{"formula": "Pb₃Si", "sg": "#160", "xc": "DFT (LDA)", "elastic stiffness c13 [GPa]": 29.12, "elastic stiffness c33 [GPa]": 70.95, "elastic stiffness c44 [GPa]": 17.41, "Hill-averaged Poisson ratio": 0.315, "polycrystalline longitudinal elastic wave velocity v_l [km/s]": 2.812, "shear sound speed (polycrystalline) [km/s]": 1.461}
{"formula": "CsLi₃S₂", "sg": "#164", "xc": "MS2", "elastic stiffness c13 [GPa]": 5.97, "elastic stiffness c33 [GPa]": 9.23, "elastic stiffness c44 [GPa]": 5.39, "Hill-averaged Poisson ratio": 0.291, "polycrystalline longitudinal elastic wave velocity v_l [km/s]": 2.719, "shear sound speed (polycrystalline) [km/s]": 1.476}